Q: What does r2SCAN meta-GGA give for an O atom (bonded to 1 In, 2 Ga and 1 Zn; 2.73 Å from the defect) at an O vacancy holding two H (charge 0; as two H on metals; the missing O was bonded to 2 In, 1 Ga and 1 Zn; nearest metals Ga at 1.7 Å, Zn at 2.0 Å, In at 2.2 Å, In at 2.6 Å and Zn at 3.3 Å) in amorphous phase of InGaZnO4 (3 K/ps quench) (remark: not checked against measurements; a learned potential made the glass; with the core hole its sign may differ)?
A: The initial-state O 1s core-level binding energy shift relative to the O average in the defect-free film is 0.18 eV and the initial-state oxygen 1s core-electron binding energy minus that of the same atom without the defect is -0.46 eV.

Q: What does rev-vdW-DF2//r2SCAN+rVV10 give for InMe3 adsorbed on dried amorphous SiO2, with strained, exposed Si and 1.4 free OH per nm² (coverage 0.69 per nm², intact) (remark: the same calculation in r2SCAN+rVV10 missed its lab check; one small patch, and a learned potential made the glass; the surface is metastable, as it has a lower form; at best metastable, as a reacted form is lower in r2SCAN+rVV10)?
A: The adsorption energy, negative when adsorption is favourable is -0.71 eV.